r2SCAN+U run on Ba2MoNdO6(1-11) slab (space group P-1), terminated by O over O and O, from the bulk band edges (remark: 4f levels left out) finished: E_vac − E_VBM = 4.03 eV
r2SCAN with HSE06 band edges run on CuGaOS (space group P2_1/c), Ga vacancy (VGa) (remark: further charges may be stable) finished: (2-/3-) thermodynamic transition level above the valence band edge = 0.68 eV, (2-/3-) thermodynamic transition level below the conduction band edge = 0.65 eV
r2SCAN meta-GGA run on B4VY (space group Pbam), neutral B vacancy (Vac_{B}), Wyckoff position 4h (0.21, 0.81, 0.5), in the B-rich limit finished: E_f = 2.95 eV
r2SCAN meta-GGA run on IrPt3Si4(001) slab (space group Pm), terminated by Si over Ir finished: E_vac − EF = 4.64 eV
r2SCAN+U run on Co2Mn3O8(100) slab (space group Pmn2_1), terminated by O over O (out of MnO), Mn (out of MnO) and Co2MnO4 finished: energy of occupied surface states above the valence band maximum = 0.22 eV, unoccupied surface-state depth (Ec − Ess) = 0.53 eV, directionally averaged tensile surface stress = 0.5 N/m
HSE06 hybrid DFT run on Ni2Sc2O7 (space group Fd-3m), Sc vacancy (remark: further charges may be stable) finished: (2-/3-) thermodynamic transition level above the valence band edge = 1.18 eV, (2-/3-) thermodynamic transition level below the conduction band edge = 0.82 eV
r2SCAN meta-GGA run on B2Fe3(201) slab (space group P4/mbm), terminated by B over Fe finished: Δz of surface B (positive away from the slab center) = -0.09 angstrom
HSE06 hybrid DFT run on Lu0.5Y0.5NiO3 (space group P21/c), random alloy finished: calculated band-gap energy = 1.16 eV